Simulation summary

GaCdAsS (R3m); r2SCAN; enthalpy of formation: -0.63 eV/atom
SnZn6Ag6 (C2/m); r²SCAN+SOC (remark: doubtful: the cell's symmetry or starting geometry may have kept it from a lower structure); DOS within ~0.4 eV of E_F: 0.251 states/eV per atom
Pt3S2Se2Te2 (Cm), (010) facet, 3.8 Å thick; PBEsol; IP: 5.23 eV
Bi2Ba4S (C2/m), neutral sulfur monovacancy, supercell size: 28 atoms; r2SCAN; mean radial displacement of the defect's first coordination shell (positive outward): 0.109 angstrom; largest displacement of a host atom: 0.225 angstrom
Fe2SrOSe2 (Pmmn), calcium replacing strontium, 1 of 4 replaced; r2SCAN (remark: not the ground state); total magnetic moment per cell: 32 μ_B; maximum site-projected spin moment: 3.364 μ_B
GaZr2Sb3 (P-4m2); r2SCAN; lattice parameter along the a axis: 3.928 angstrom; lattice parameter c: 8.784 angstrom
C2BiO3 (C2/m), neutral oxygen monovacancy (5-fold site), supercell size: 36 atoms; rev-vdW-DF2; computed largest E_g near the Fermi energy: 1.300 eV; computed E_LUMO − E_HOMO: 1.300 eV
ThCs2I6 (P-3m1); MACE-MPA-0 (machine-learned potential); enthalpy of formation: -1.60 eV/atom